Computed values

scalar-relativistic r2SCAN gives an isolated pair of neutral Ru and Ir atoms (lowest electronic state found, spin-unrestricted) an expectation value of the total spin-squared operator S² at r = 0.9 Å of 3.80, an expectation value of the total spin-squared operator S² at r = 1 Å of 3.80, an expectation value of the total spin-squared operator S² at r = 1.1 Å of 0.75, an expectation value of the total spin-squared operator S² at r = 1.2 Å of 0.75, an expectation value of the total spin-squared operator S² at r = 1.3 Å of 0.75 and an expectation value of the total spin-squared operator S² at r = 1.4 Å of 0.75.

scalar-relativistic r2SCAN predicts that an isolated pair of neutral O and Lu atoms (lowest electronic state found, spin-unrestricted) has an expectation value of the total spin-squared operator S² at r = 0.5 Å of 3.75, an expectation value of the total spin-squared operator S² at r = 0.6 Å of 3.75, an expectation value of the total spin-squared operator S² at r = 0.7 Å of 0.77, an expectation value of the total spin-squared operator S² at r = 0.8 Å of 0.76, an expectation value of the total spin-squared operator S² at r = 0.9 Å of 0.75 and an expectation value of the total spin-squared operator S² at r = 1 Å of 0.75.

scalar-relativistic r2SCAN gives an isolated Be⁰–Rh⁰ atom pair (most stable electronic state found within the spin-unrestricted approach) an expectation value of the total spin-squared operator S² at r = 0.9 Å of 0.75, an expectation value of the total spin-squared operator S² at r = 1 Å of 0.75, an expectation value of the total spin-squared operator S² at r = 1.1 Å of 0.76, an expectation value of the total spin-squared operator S² at r = 1.2 Å of 0.78, an expectation value of the total spin-squared operator S² at r = 1.3 Å of 0.77 and an expectation value of the total spin-squared operator S² at r = 1.4 Å of 0.78.

scalar-relativistic r2SCAN predicts that an isolated Ge⁰–Ag⁰ atom pair (most stable electronic state found within the spin-unrestricted approach) has an expectation value of the total spin-squared operator S² at r = 0.3 Å of 3.76, an expectation value of the total spin-squared operator S² at r = 0.35 Å of 0.75, an expectation value of the total spin-squared operator S² at r = 0.4 Å of 0.75, an expectation value of the total spin-squared operator S² at r = 0.45 Å of 0.76, an expectation value of the total spin-squared operator S² at r = 0.5 Å of 0.76 and an expectation value of the total spin-squared operator S² at r = 0.6 Å of 0.76.

scalar-relativistic r2SCAN gives an isolated pair of neutral Hf and Ta atoms (lowest electronic state found, spin-unrestricted) an expectation value of the total spin-squared operator S² at r = 0.9 Å of 0.75, an expectation value of the total spin-squared operator S² at r = 1 Å of 0.75, an expectation value of the total spin-squared operator S² at r = 1.1 Å of 0.75, an expectation value of the total spin-squared operator S² at r = 1.2 Å of 0.76, an expectation value of the total spin-squared operator S² at r = 1.3 Å of 0.75 and an expectation value of the total spin-squared operator S² at r = 1.4 Å of 0.75.

scalar-relativistic r2SCAN gives an isolated Ge⁰–Nb⁰ atom pair (most stable electronic state found within the spin-unrestricted approach) an expectation value of the total spin-squared operator S² at r = 1.3 Å of 3.76, an expectation value of the total spin-squared operator S² at r = 1.4 Å of 3.76, an expectation value of the total spin-squared operator S² at r = 1.5 Å of 3.77, an expectation value of the total spin-squared operator S² at r = 1.6 Å of 3.77, an expectation value of the total spin-squared operator S² at r = 1.8 Å of 3.78 and an expectation value of the total spin-squared operator S² at r = 2 Å of 3.83.

scalar-relativistic r2SCAN gives an isolated Ge⁰–Os⁰ atom pair (most stable electronic state found within the spin-unrestricted approach) an expectation value of the total spin-squared operator S² at r = 0.8 Å of 0.00, an expectation value of the total spin-squared operator S² at r = 0.9 Å of 0.00, an expectation value of the total spin-squared operator S² at r = 1 Å of 0.00, an expectation value of the total spin-squared operator S² at r = 1.1 Å of 0.00, an expectation value of the total spin-squared operator S² at r = 1.2 Å of 0.00 and an expectation value of the total spin-squared operator S² at r = 1.3 Å of 0.49.

scalar-relativistic r2SCAN gives an isolated pair of neutral Nb and Os atoms (lowest electronic state found, spin-unrestricted) an expectation value of the total spin-squared operator S² at r = 0.35 Å of 0.75, an expectation value of the total spin-squared operator S² at r = 0.4 Å of 1.19, an expectation value of the total spin-squared operator S² at r = 0.45 Å of 3.76, an expectation value of the total spin-squared operator S² at r = 0.5 Å of 3.75, an expectation value of the total spin-squared operator S² at r = 0.6 Å of 3.76 and an expectation value of the total spin-squared operator S² at r = 0.7 Å of 3.75.

scalar-relativistic r2SCAN predicts that an isolated Li⁰–Cl⁰ atom pair (most stable electronic state found within the spin-unrestricted approach) has an expectation value of the total spin-squared operator S² at r = 0.25 Å of 0.00, an expectation value of the total spin-squared operator S² at r = 0.3 Å of 0.00, an expectation value of the total spin-squared operator S² at r = 0.35 Å of 0.00, an expectation value of the total spin-squared operator S² at r = 0.4 Å of 0.00, an expectation value of the total spin-squared operator S² at r = 0.45 Å of 0.00 and an expectation value of the total spin-squared operator S² at r = 0.5 Å of 0.00.

scalar-relativistic r2SCAN predicts that an isolated Ge⁰–I⁰ atom pair (most stable electronic state found within the spin-unrestricted approach) has an expectation value of the total spin-squared operator S² at r = 1.3 Å of 0.76, an expectation value of the total spin-squared operator S² at r = 1.4 Å of 0.76, an expectation value of the total spin-squared operator S² at r = 1.5 Å of 0.76, an expectation value of the total spin-squared operator S² at r = 1.6 Å of 0.76, an expectation value of the total spin-squared operator S² at r = 1.8 Å of 0.76 and an expectation value of the total spin-squared operator S² at r = 2 Å of 0.76.

scalar-relativistic r2SCAN gives an isolated Cd⁰–Au⁰ atom pair (most stable electronic state found within the spin-unrestricted approach) an expectation value of the total spin-squared operator S² at r = 0.9 Å of 0.75, an expectation value of the total spin-squared operator S² at r = 1 Å of 3.76, an expectation value of the total spin-squared operator S² at r = 1.1 Å of 3.76, an expectation value of the total spin-squared operator S² at r = 1.2 Å of 0.76, an expectation value of the total spin-squared operator S² at r = 1.3 Å of 0.76 and an expectation value of the total spin-squared operator S² at r = 1.4 Å of 0.76.

scalar-relativistic r2SCAN gives an isolated I⁰–Re⁰ atom pair (most stable electronic state found within the spin-unrestricted approach) an expectation value of the total spin-squared operator S² at r = 0.4 Å of 0.00, an expectation value of the total spin-squared operator S² at r = 0.45 Å of 0.61, an expectation value of the total spin-squared operator S² at r = 0.5 Å of 2.00, an expectation value of the total spin-squared operator S² at r = 0.6 Å of 1.00, an expectation value of the total spin-squared operator S² at r = 0.7 Å of 2.01 and an expectation value of the total spin-squared operator S² at r = 0.8 Å of 2.01.

scalar-relativistic r2SCAN gives an isolated pair of neutral Mn and I atoms (lowest electronic state found, spin-unrestricted) an expectation value of the total spin-squared operator S² at r = 0.3 Å of 0.00, an expectation value of the total spin-squared operator S² at r = 0.35 Å of 2.01, an expectation value of the total spin-squared operator S² at r = 0.4 Å of 2.18, an expectation value of the total spin-squared operator S² at r = 0.45 Å of 2.01, an expectation value of the total spin-squared operator S² at r = 0.5 Å of 2.01 and an expectation value of the total spin-squared operator S² at r = 0.6 Å of 2.01.

scalar-relativistic r2SCAN predicts that an isolated B⁰–Ag⁰ atom pair (most stable electronic state found within the spin-unrestricted approach) has an expectation value of the total spin-squared operator S² at r = 0.4 Å of 2.04, an expectation value of the total spin-squared operator S² at r = 0.45 Å of 2.04, an expectation value of the total spin-squared operator S² at r = 0.5 Å of 2.04, an expectation value of the total spin-squared operator S² at r = 0.6 Å of 2.01, an expectation value of the total spin-squared operator S² at r = 0.7 Å of 0.00 and an expectation value of the total spin-squared operator S² at r = 0.8 Å of 0.00.

scalar-relativistic r2SCAN predicts that an isolated Na⁰–Tl⁰ atom pair (most stable electronic state found within the spin-unrestricted approach) has an expectation value of the total spin-squared operator S² at r = 0.25 Å of 2.07, an expectation value of the total spin-squared operator S² at r = 0.3 Å of 0.00, an expectation value of the total spin-squared operator S² at r = 0.35 Å of 2.01, an expectation value of the total spin-squared operator S² at r = 0.4 Å of 2.01, an expectation value of the total spin-squared operator S² at r = 0.45 Å of 2.01 and an expectation value of the total spin-squared operator S² at r = 0.5 Å of 2.01.

scalar-relativistic r2SCAN gives an isolated Li⁰–As⁰ atom pair (most stable electronic state found within the spin-unrestricted approach) an expectation value of the total spin-squared operator S² at r = 1.4 Å of 0.00, an expectation value of the total spin-squared operator S² at r = 1.5 Å of 2.01, an expectation value of the total spin-squared operator S² at r = 1.6 Å of 2.01, an expectation value of the total spin-squared operator S² at r = 1.8 Å of 2.01 and an expectation value of the total spin-squared operator S² at r = 2 Å of 2.01.

scalar-relativistic r2SCAN predicts that an isolated Fe⁰–Tl⁰ atom pair (most stable electronic state found within the spin-unrestricted approach) has an expectation value of the total spin-squared operator S² at r = 1.4 Å of 1.46, an expectation value of the total spin-squared operator S² at r = 1.5 Å of 1.62, an expectation value of the total spin-squared operator S² at r = 1.6 Å of 4.15, an expectation value of the total spin-squared operator S² at r = 1.8 Å of 4.17, an expectation value of the total spin-squared operator S² at r = 2 Å of 3.96 and an expectation value of the total spin-squared operator S² at r = 2.2 Å of 4.05.

scalar-relativistic r2SCAN predicts that an isolated pair of neutral Tc and Hg atoms (lowest electronic state found, spin-unrestricted) has an expectation value of the total spin-squared operator S² at r = 0.9 Å of 3.76, an expectation value of the total spin-squared operator S² at r = 1 Å of 3.76, an expectation value of the total spin-squared operator S² at r = 1.1 Å of 3.76, an expectation value of the total spin-squared operator S² at r = 1.2 Å of 3.76, an expectation value of the total spin-squared operator S² at r = 1.3 Å of 3.76 and an expectation value of the total spin-squared operator S² at r = 1.4 Å of 3.76.

scalar-relativistic r2SCAN gives an isolated pair of neutral C and Nb atoms (lowest electronic state found, spin-unrestricted) an expectation value of the total spin-squared operator S² at r = 0.9 Å of 3.76, an expectation value of the total spin-squared operator S² at r = 1 Å of 0.99, an expectation value of the total spin-squared operator S² at r = 1.1 Å of 0.84, an expectation value of the total spin-squared operator S² at r = 1.2 Å of 0.82, an expectation value of the total spin-squared operator S² at r = 1.3 Å of 0.84 and an expectation value of the total spin-squared operator S² at r = 1.4 Å of 0.90.

scalar-relativistic r2SCAN gives an isolated Ni⁰–I⁰ atom pair (most stable electronic state found within the spin-unrestricted approach) an expectation value of the total spin-squared operator S² at r = 0.3 Å of 3.75, an expectation value of the total spin-squared operator S² at r = 0.35 Å of 1.75, an expectation value of the total spin-squared operator S² at r = 0.4 Å of 0.75, an expectation value of the total spin-squared operator S² at r = 0.45 Å of 0.76, an expectation value of the total spin-squared operator S² at r = 0.5 Å of 0.76 and an expectation value of the total spin-squared operator S² at r = 0.6 Å of 0.76.

scalar-relativistic r2SCAN predicts that an isolated H⁰–Fe⁰ atom pair (most stable electronic state found within the spin-unrestricted approach) has an expectation value of the total spin-squared operator S² at r = 0.6 Å of 3.76, an expectation value of the total spin-squared operator S² at r = 0.7 Å of 3.76, an expectation value of the total spin-squared operator S² at r = 0.8 Å of 3.76, an expectation value of the total spin-squared operator S² at r = 0.9 Å of 3.77, an expectation value of the total spin-squared operator S² at r = 1 Å of 3.77 and an expectation value of the total spin-squared operator S² at r = 1.1 Å of 3.77.

scalar-relativistic r2SCAN predicts that an isolated pair of neutral Br and Te atoms (lowest electronic state found, spin-unrestricted) has an expectation value of the total spin-squared operator S² at r = 1.3 Å of 0.76, an expectation value of the total spin-squared operator S² at r = 1.4 Å of 0.76, an expectation value of the total spin-squared operator S² at r = 1.5 Å of 0.76, an expectation value of the total spin-squared operator S² at r = 1.6 Å of 0.76, an expectation value of the total spin-squared operator S² at r = 1.8 Å of 0.76 and an expectation value of the total spin-squared operator S² at r = 2 Å of 0.76.

scalar-relativistic r2SCAN predicts that an isolated pair of neutral Li and V atoms (lowest electronic state found, spin-unrestricted) has an expectation value of the total spin-squared operator S² at r = 0.3 Å of 2.00, an expectation value of the total spin-squared operator S² at r = 0.35 Å of 0.00, an expectation value of the total spin-squared operator S² at r = 0.4 Å of 0.00, an expectation value of the total spin-squared operator S² at r = 0.45 Å of 0.00, an expectation value of the total spin-squared operator S² at r = 0.5 Å of 0.00 and an expectation value of the total spin-squared operator S² at r = 0.6 Å of 0.00.

scalar-relativistic r2SCAN predicts that an isolated Y⁰–I⁰ atom pair (most stable electronic state found within the spin-unrestricted approach) has an expectation value of the total spin-squared operator S² at r = 1.4 Å of 2.52, an expectation value of the total spin-squared operator S² at r = 1.5 Å of 6.01, an expectation value of the total spin-squared operator S² at r = 1.6 Å of 2.01, an expectation value of the total spin-squared operator S² at r = 1.8 Å of 0.00, an expectation value of the total spin-squared operator S² at r = 2 Å of 0.00 and an expectation value of the total spin-squared operator S² at r = 2.2 Å of 0.00.